DFT results

## monoclinic HfO2 (P21/c), As on O's site, on the O site with 3 Hf neighbours at a mean 2.08 Å, net spin 0 μB at charge +1 and 1 μB at charge 0
DFT (r2SCAN) results
remark: it has rearranged away from the named sites; a lower electronic state was found; one charge is never the lowest (negative U); the host also self-traps holes; such values missed their lab check
emission width at 0 K (hole capture at charge 0): 0.44 eV

## clean Ru(0001), reaction RuO4 → RuO3* + O* at a full inhibitor layer of N,N-dimethylaniline (bound by PhNMe2 → C8H10N* + ½ H2; 1.9 per nm²), less one molecule per cell,, 1.57 nm² cell, gas at 10 Pa
transition-state theory on optB88-vdW//r2SCAN+rVV10 results
remark: not checked against measurements; an unconfirmed saddle; its electronic state is in doubt; with estimated vibrations
log10 of the net rate per site in s⁻¹, ignoring competing reactions (150 °C): 4.3
log10 of the net rate per site in s⁻¹, ignoring competing reactions (250 °C): 4.3
log10 of the net rate per site in s⁻¹, ignoring competing reactions (350 °C): 4.2

## phenol adsorbed on bare C54-TiSi2(001), coverage 0.64 per nm², intact
r2SCAN+rVV10 results
remark: not checked against measurements; the thin slab distorts; the surface is metastable, as it has a lower form
adsorption energy (negative if bound): -1.37 eV

## F_O in amorphous In-Ga-Zn-O (In:Ga:Zn = 2:3:1), at an O site originally bonded to In at 2.05 Å, In at 2.08 Å, In at 2.11 Å, Fermi level at the conduction band minimum, against ½F2 and ½O2
hybrid DFT (HSE06) results
remark: a learned potential made the glass; not checked against measurements; one site in one model
formation energy (charge +1): -1.33 eV

## gaseous thionyl chloride (SOCl2), S atom (bonded to O and 2 Cl), isolated molecule
r2SCAN+rVV10 results
bond length S-O: 1.44 Å
bond length S-Cl: 2.09 Å

## HfCl3 adsorbed on Si-terminated HfSi(210) (axes b < c < a)
detailed balance with unit sticking on optB88-vdW//rev-vdW-DF2 results
remark: the same calculation in rev-vdW-DF2 missed its lab check on binding energies
log10 of the desorption rate constant in s⁻¹ (200 °C): -22.3
log10 of the desorption rate constant in s⁻¹ (300 °C): -15.3
log10 of the desorption rate constant in s⁻¹ (400 °C): -10.5

## aqueous cleavage of the Si-O bond of Si(CH(CH3)2)(OH)2-OSiH3 (a cluster model of a low-k film or a silane's monolayer) by HF with H3O⁺, 3 further explicit waters, etchant at 1 mol/L, its parts already together, associative path
ωB97M-V/C-PCM//B3LYP-D4 results
remark: this method missed its lab check; the change with temperature is unreliable
log10 of the Eyring rate per bond in s⁻¹ (80 °C, 1 mol/L of preassociated etchant): 1.1

## free-standing (100) film of 6 cation layers cut from body-centred tetragonal (P42/mnm) GaN, indexed on a 5.5 × 5.5 × 3.2 Å cell, 2×1 cell, with 2 HF taken up on each face per 35 Å² cell
r2SCAN+rVV10 results
remark: not checked against measurements
mean bond length in cation layer 1 (counted from the surface, mean of both faces): 1.925 Å
mean bond length in cation layer 2 (counted from the surface, mean of both faces): 1.947 Å
mean bond length in cation layer 3 (counted from the surface, mean of both faces): 1.946 Å